DFT results

## Zr2Bi (I4/mmm), on the lattice of Ti2Bi
HSE06 results
softest optical mode frequency at q = 0 (negative if unstable): 63.61 cm^-1

## ZnPbHg2SeTe3 (Pmm2), constrained to the ZnCdHg2SeTe3 lattice
HSE06 results
softest optical mode frequency at q = 0 (negative if unstable): -29.21 cm^-1

## Ca3SiO (Imma), uniaxial [010] strain of -2.4%
r²SCAN results
softest optical mode frequency at q = 0 (negative if unstable): 12.10 cm^-1

## BaPb2I6 (R-3m)
optB88-vdW results
softest optical mode frequency at q = 0 (negative if unstable): 13.63 cm^-1

## MgPtCuSn (F-43m)
PBEsol results
softest optical mode frequency at q = 0 (negative if unstable): 78.45 cm^-1

## BaAg2Sn2 (I4/mmm), under biaxial strain of -0.75% in the (100) plane
HSE06 results
softest optical mode frequency at q = 0 (negative if unstable): 22.96 cm^-1

## SrMg2H6 (P-31m), under biaxial strain of -1.5% in the (11-20) plane
PBEsol results
softest optical mode frequency at q = 0 (negative if unstable): -29.04 cm^-1

## Ag2HgSiSSe3 (Cm)
BEEF-vdW results
softest optical mode frequency at q = 0 (negative if unstable): 19.27 cm^-1

## LiB (P63/mmc), constrained to the IrB lattice
r²SCAN results
softest optical mode frequency at q = 0 (negative if unstable): -483.9 cm^-1

## CuPd3 (I4/mmm)
r²SCAN results
softest optical mode frequency at q = 0 (negative if unstable): 119.5 cm^-1

## VGaRu2 (P4/mmm)
HSE06 results
softest optical mode frequency at q = 0 (negative if unstable): 133.7 cm^-1

## ordered In0.2Ga0.8P (R3m), uniaxial [0001] strain of +2%
r²SCAN results
softest optical mode frequency at q = 0 (negative if unstable): 50.58 cm^-1
relative permittivity εr (electronic contribution, averaged over directions): 9.634
directionally averaged long-wavelength refractive index: 3.104